Computed values

Formula, Space group, Case, Method, Remark, Result
orthorhombic C8Rb, "Fddd, #70", "r2SCAN-relaxed structure, a < b < c", r²SCAN with spin–orbit coupling, -, mean Fermi velocity 7.08 ×10⁵ m/s
a free-standing (010) film of 6 cation layers cut from polar orthorhombic (Pca21) HfO2, -, "polar axis c, with 2 × (O replaced by 2 F) on each face per 26 Å² cell", HSE06 on r²SCAN+rVV10 geometries, this method missed its lab check; the k-mesh can miss a band edge, "ionisation energy (from the bulk band edge, mean of both faces) 8.46 eV"
O vacancy in the vicinity of the a-SiO2/a-Al2O3 interface, -, "2-coordinated site (all Al) in amorphous Al2O3, 5.4 Å away from interface 2", HISS, one site in one model; shallow levels aren't counted; a nearby site is lower; a lower state of another sort isn't counted; includes a wider rearrangement of the stack; a lower structure may be missing, stable charge with the Fermi level at the VBM of amorphous Al2O3 2 e; stable charge with the Fermi level at the CBM of amorphous Al2O3 0.00 e
3-layer stack of InSe in AbbA BccB AbbA stacking, -, "notation starts at the bottom, capitals mark anions, subject to a perpendicular field D/ε0, positive when directed upward, structure kept fixed", HSE06 on r²SCAN+rVV10 geometries, not checked against measurements, computed band gap at -2 V/nm 1.491 eV; computed band gap at 0 V/nm 1.630 eV; computed band gap at 2 V/nm 1.491 eV
hydroxylated α-Al2O3(1-102) with terminal and bridging OH densities of 4.1 and 4.1 nm⁻², -, "band of the Al-O stretch of OH bonded to Al (mixed with the motion of the slab's own bonds; 5 modes per cell), supercell cross-section 1.2 nm²", PBEsol, not checked against measurements, "infrared intensity (per cell, field normal to the surface) 130 km/mol"
gas-phase reaction HfCp2Me2 → HfCp2Me + Me, -, -, CCSD(T)//PBE0-D3(BJ), not checked against measurements, bond dissociation enthalpy at 298 K 284.4 kJ/mol
beta-Ga2O3, "C2/m, #12", "niobium incorporated on the gallium sublattice (Nb_{Ga}), most favourable atomic arrangement for each defect charge", HSE06, not checked against measurements, "relaxation volume (charge +1, Fermi level at the valence band top) 6.1 Å³; relaxation volume (charge +1, Fermi level at the conduction band bottom) 13.5 Å³"
amorphous In-Ga-Zn-O (In:Ga:Zn = 4:1:1), -, "Ga atom (with a share of the trapped electrons; neighbours O at 1.84, 1.89 and 1.97 Å; nearest metal In at 2.71 Å; 2.24 Å from the defect) at an O vacancy holding one H (charge -1; as H on metal; the missing O was bonded to 2 In and 2 Ga; nearest metals Ga at 1.8 Å, Ga at 2.2 Å, In at 2.3 Å, In at 2.3 Å and Ga at 3.4 Å)", LAK on r²SCAN geometries, "such values missed their lab check; a learned potential made the glass; the structure isn't a minimum in HSE06; it may ionize in a larger cell; metals trap two of the electrons, and in HSE06 such forms are almost never as stable as charge +1", quadrupole coupling C_Q of ⁷¹Ga -27.0 MHz; field-gradient asymmetry η 0.65